DFT results

formula & case & functional & remark & core-level Cu 2p3/2 binding energy (from the Fermi level, calibrated to one measured line) [eV] & core-level Cu 2p3/2 binding-energy shift (relative to the substrate's own line) [eV] \\
\hline
clean Cu(111) & surface Cu atom (bonded to 9 Cu, and to Cl and Mo of the adsorbate; level with the adsorbate-free surface's top heavy atom; one of 2 alike) beside reacted MoOCl4 (split into Cl3MoO (on Cu) and Cl (on Cu)), θ = 1.14 nm⁻² & RPBE ΔSCF on r2SCAN+rVV10 geometries & its lab check passed, but had no case like this; other products may be lower & 932.60 & -0.21 \\